With rVV10, we obtain for NbSn2PtSe8 (space group P2/m, #10) a density of states within about 0.4 eV of the Fermi level of 0.432 states/eV per atom, a shear modulus (Hill average) of 16.08 GPa, a Young's modulus (Hill average) of 42.18 GPa and a Poisson's ratio (Hill average) of 0.312.

Calculations on Ta2V3Al (space group R-3m, #166) with DFT-HSE06 yield a density of states within about 0.4 eV of the Fermi level of 0.796 states/eV per atom and a highest zone-centre vibration of the computed cell of 462.0 cm⁻¹.

With revTPSS, we obtain for Zr3N2S (space group P63/mmc, #194) a density of states within about 0.4 eV of the Fermi level of 0.304 states/eV per atom.

Calculations on Sc2PS (space group P4/mmm) with DFT (LDA) yield a density of states within about 0.4 eV of the Fermi level of 0.352 states/eV per atom, a shear modulus (Hill average) of 76.91 GPa, a Young's modulus (Hill average) of 188.7 GPa, a highest zone-centre vibration of the computed cell of 360.9 cm⁻¹, a Poisson's ratio (Hill average) of 0.227 and a longitudinal speed of sound in a polycrystal of 7.668 km/s.

With DFT-r2SCAN, we obtain for MnIr4 (space group I4/m) (remark: not the ground state) a density of states within about 0.4 eV of the Fermi level of 0.799 states/eV per atom, a spin polarisation near the Fermi level of 28.22 % and a largest spin moment on one atom of 3.630 μB.

Calculations on MgCdPd3Si (space group R3m, #160) with DFT-r2SCAN yield a density of states within about 0.4 eV of the Fermi level of 0.258 states/eV per atom and a highest zone-centre vibration of the computed cell of 420.4 cm⁻¹.

Calculations on NiPt2Se6 (space group R-3, #148) with OFR2 yield a density of states within about 0.4 eV of the Fermi level of 0.388 states/eV per atom.

With DFT-r2SCAN, we obtain for Ga4N3As (space group Cm, #8) a density of states within about 0.4 eV of the Fermi level of 0.053 states/eV per atom.

Calculations on AlSe (space group Fm-3m, #225) with AM05 yield a density of states within about 0.4 eV of the Fermi level of 0.420 states/eV per atom and a highest zone-centre vibration of the computed cell of 176.2 cm⁻¹.

With DFT (LDA), we obtain for IrSi2 (space group Cmce, #64) a density of states within about 0.4 eV of the Fermi level of 0.254 states/eV per atom.

Calculations on Ti2Mo2S5Se3 (space group P3m1, #156) with rVV10 yield a density of states within about 0.4 eV of the Fermi level of 0.309 states/eV per atom, a shear modulus (Hill average) of 23.76 GPa, a Young's modulus (Hill average) of 61.36 GPa, an elastic constant C11 of 154.5 GPa, an elastic constant C12 of 52.23 GPa and an elastic constant C13 of 12.97 GPa.

With HSEsol, we obtain for Ru3Rh (space group Pm-3m) a density of states within about 0.4 eV of the Fermi level of 0.732 states/eV per atom.

Calculations on ZrMoSi4C6 (space group Pmm2, #25) with DFT-PBEsol yield a density of states within about 0.4 eV of the Fermi level of 0.193 states/eV per atom, a shear modulus (Hill average) of 39.80 GPa, a Young's modulus (Hill average) of 112.2 GPa, a Poisson's ratio (Hill average) of 0.410, a longitudinal speed of sound in a polycrystal of 7.666 km/s and a transverse speed of sound in a polycrystal of 2.995 km/s.

Calculations on VRuIr2O8 (space group Immm, #71) with DFT-r2SCAN (remark: doubtful: the cells may be in different spin or electronic states, so their differences needn't come from the stated change) yield a density of states within about 0.4 eV of the Fermi level of 0.426 states/eV per atom.

With DFT-HSE06, we obtain for TaNb3W2Zn2 (space group I4mm) a density of states within about 0.4 eV of the Fermi level of 0.359 states/eV per atom, a shear modulus (Hill average) of 91.51 GPa, a Young's modulus (Hill average) of 236.8 GPa, a highest zone-centre vibration of the computed cell of 241.4 cm⁻¹, an energy of mixing from Nb2WZn and Ta2WZn in the P4/mmm structure of -0.165 meV/atom and a Poisson's ratio (Hill average) of 0.294.

Calculations on VIr3Al2 (space group P4/mmm, #123) with DFT-PBEsol yield a density of states within about 0.4 eV of the Fermi level of 0.453 states/eV per atom and a highest zone-centre vibration of the computed cell of 398.8 cm⁻¹.